Simulation summary

Q: What does transition-state theory on rev-vdW-DF2//r2SCAN+rVV10 give for the reaction SiH2Cl2(g) → SiHCl2* + H* (dissociative adsorption) at facing atoms of two dimer rows (bare Si and bare Si) on clean Si(001)-(2×1) (surface supercell of 2.36 nm²) (remark: r2SCAN+rVV10 missed its lab check on barriers; a state with two lone dangling bonds may have a lower, spin-polarized form)?
A: The log rate (base 10, s⁻¹ per free site) with the gas at 1 Torr as the initial state, at 400 °C is 2.7, the log rate (base 10, s⁻¹ per free site) with the gas at 1 Torr as the initial state, at 600 °C is 2.3, the log rate (base 10, s⁻¹ per free site) with the gas at 1 Torr as the initial state, at 800 °C is 2.2, the log rate (base 10, s⁻¹ per free site) with the gas at 1 Torr as the initial state, at 1000 °C is 2.1, the log10[k(400 °C)/s⁻¹], starting from the adsorbed state is 11.5 and the log10[k(600 °C)/s⁻¹], starting from the adsorbed state is 11.6.

Q: What does transition-state theory on HSE06-D3(BJ)//r2SCAN+rVV10 give for the reaction O-WF5* + Si2H6 → O-WHF4* + SiH2(SiH3)F (ligand swap with a co-reactant; following O-H* + WF6 → O-WF5* + HF; the grafted W is bonded to one O of the surface) on α-cristobalite SiO$_2$(101) with single silanols (one OH per surface Si) at 4.9 per nm² (surface supercell of 1.63 nm²) (remark: not checked against measurements)?
A: The log rate (base 10, s⁻¹ per free site) with the gas at 1 Torr as the initial state, at 100 °C is -9.2, the log rate (base 10, s⁻¹ per free site) with the gas at 1 Torr as the initial state, at 200 °C is -7.1, the log rate (base 10, s⁻¹ per free site) with the gas at 1 Torr as the initial state, at 300 °C is -5.7, the log rate (base 10, s⁻¹ per free site) with the gas at 1 Torr as the initial state, at 400 °C is -4.7, the log10[k(100 °C)/s⁻¹], starting from the adsorbed state is -3.9 and the log10[k(200 °C)/s⁻¹], starting from the adsorbed state is -0.7.

Task: estimate the transition-state theory on rev-vdW-DF2//r2SCAN+rVV10 result for the etch step (*Ge)(*GeH)(*Si)Si(OH) + HF(g) → (*Ge)(*GeH)SiF(OH) + *SiH (HF breaking the Si-Si back bond) on Si$_{0.5}$Ge$_{0.5}$(100) surface with OH on the Si atom and H on the Ge atom of every dimer, on alternating sides of the dimer row (Si site with initial bond lengths Si–O 1.66 Å, Si–Si 2.36 Å, Si–Ge 2.40 and 2.47 Å, cleavage of the 2.36 Å bond, 1.22 nm² surface cell) (remark: r2SCAN+rVV10 missed its lab check on barriers; one random arrangement of the alloy).
Answer: log10 of the rate of passage through the TS in s⁻¹ per free site from the gas-phase reactant at 1 Torr and 250 °C -6.2, log10 of the rate of passage through the TS in s⁻¹ per free site from the gas-phase reactant at 1 Torr and 600 °C -2.6, log base 10 of the per-second reaction rate constant of the adsorbed species at 25 °C -13.3, log base 10 of the per-second reaction rate constant of the adsorbed species at 250 °C -2.2 and log base 10 of the per-second reaction rate constant of the adsorbed species at 600 °C 3.8